Task: estimate the rSCAN result for a sheet of Ga2SeS [R3m] (2 layers) (remark: doubtful).
Answer: electron affinity χ 3.62 eV

Q: What does DFT (PBEsol) give for tetragonal PbClI (100) [P4/nmm, no. 129] (film thickness 11.8 Å)?
A: The electron affinity χ is 4.45 eV.

Q: What does N12-SX give for trigonal K3Cl2I (11-20) [P-3m1, no. 164] (film thickness 11.4 Å)?
A: The electron affinity χ is 1.35 eV.

Q: What does HSE06 hybrid DFT give for orthorhombic La2WN4 (010) [Fddd, no. 70] (film thickness 10.6 Å)?
A: The electron affinity χ is 2.56 eV.

Q: What does HSE06 hybrid DFT give for the (010) surface of PbSnSTe [Cm] (10.7 Å film)?
A: The electron affinity χ is 3.81 eV.

Task: estimate the r2SCAN meta-GGA result for tetragonal RaSr2F6 (100) [I4/mmm, no. 139] (film thickness 6.3 Å).
Answer: electron affinity χ 0.60 eV

Task: estimate the DFT (PBEsol) result for monoclinic Y4N2STe2 (110) [C2/m, no. 12] (film thickness 11.1 Å).
Answer: electron affinity χ 3.36 eV

Q: What does DFT (PBEsol) give for monoclinic YAgS2 (100) [P2/m, no. 10] (film thickness 6.5 Å)?
A: The electron affinity χ is 3.21 eV.

Q: What does r2SCAN meta-GGA give for tetragonal LaAgF4 (101) [P4/mmm, no. 123] (film thickness 9.9 Å)?
A: The electron affinity χ is 2.87 eV.

Q: What does HLE17 give for tetragonal RbK2H2F (110) [I4/mmm, no. 139] (film thickness 11.2 Å)?
A: The electron affinity χ is 0.84 eV.

Q: What does HSE06 hybrid DFT give for scheelite-type europium(II) molybdate (001) (film thickness 11.5 Å)?
A: The electron affinity χ is 3.86 eV.

Task: estimate the HSE12 result for monoclinic Ag2HgGeSe3Te (010) [Cm, no. 8] (film thickness 8.4 Å).
Answer: electron affinity χ 4.19 eV

Task: estimate the r2SCAN meta-GGA result for neutral sulfur on the bismuth site (SBi) (3-fold site) in a sheet of Bi2Sb2S3Se3 (30-atom host supercell) (remark: doubtful).
Answer: electron affinity χ 5.26 eV

Q: What does DFT (PBEsol) give for corundum-type gallium sesquioxide (0001) (film thickness 9.0 Å)?
A: The electron affinity χ is 4.07 eV.
Measurements on Ga2O3 (C2/m) find an electron affinity of 4 eV (approximate).

Task: estimate the DFT-LDA result for a (11-20) surface slab of K2CuCoH6 (slab thickness of about 11 Å, indexed in the ordered cell, H atoms nearest the surface replaced with Br).
Answer: electron affinity χ 5.09 eV

Task: estimate the r2SCAN+rVV10 result for the (11-20) surface of MgHgI2 [R-3m] (12.3 Å film).
Answer: electron affinity χ 3.31 eV

Q: What does HSE06 hybrid DFT give for the (11-20) surface of KICl2 [P63/mmc] (7.5 Å film)?
A: The electron affinity χ is 3.22 eV.

Task: estimate the r2SCAN meta-GGA result for monoclinic CdZnSSe (010) [Pm, no. 6] (film thickness 6.0 Å).
Answer: electron affinity χ 3.67 eV

Task: estimate the rev-vdW-DF2 result for the (10-10) surface of Li4SrBi2 [R-3m] (6.9 Å film).
Answer: electron affinity χ 3.26 eV

Task: estimate the r2SCAN+SOC result for monoclinic CuBSSe (010) [Cc, no. 9] (film thickness 14.4 Å).
Answer: electron affinity χ 3.83 eV

Task: estimate the LAK result for the (11-20) surface of Mg2Pb3S4Se [R-3m] (4.0 Å film).
Answer: electron affinity χ 2.58 eV

Q: What does HSE06 hybrid DFT give for a (10-10) slab of trigonal HgPo (mercury polonide) [P3_121, no. 152] (film thickness 5.3 Å)?
A: The electron affinity χ is 3.82 eV.

Q: What does HSE06 hybrid DFT give for monoclinic LaBiO3 (010) [P2_1/c, no. 14] (film thickness 12.7 Å) (remark: doubtful: the cells may differ in a second way, such as a distortion that only some of them made, so their differences needn't come from the stated change)?
A: The electron affinity χ is 1.91 eV.

Q: What does r2SCAN+rVV10 give for trigonal PbAl2ZrO6 (11-20) [P-3m1, no. 164] (film thickness 5.2 Å)?
A: The electron affinity χ is 2.77 eV.